## defect chalcopyrite Ga2CdSe4, -2% equibiaxial strain in (001)
PBEsol+D3(BJ) results
computed Eg (direct): 1.372 eV
experiment: unstrained Ga2CdSe4 (I-4): smallest direct gap 2.41 eV (optical absorption)

## Zn5MgS3Se3 [P3m1, no. 156]
PBEsol results
enthalpy of formation: -0.83 eV/atom

## In3As2P [P3m1, no. 156]
PBEsol results
volume per atom: 27.3 Å^3/atom

## Sn3Cu7Ag2 [P3m1, no. 156]
PBEsol results
volume per atom: 15.0 Å^3/atom